{"compound": "NbNi2", "space_group": "Immm", "system": "+3.6% biaxial strain in the (001) plane", "method": "PBEsol", "remark": "without LO-TO splitting", "top zone-centre optical mode [1/cm]": 237}
{"compound": "Li2TeF6", "space_group": "P-31m, No. 162", "method": "HSE06", "remark": "without LO-TO splitting", "top zone-centre optical mode [1/cm]": 531}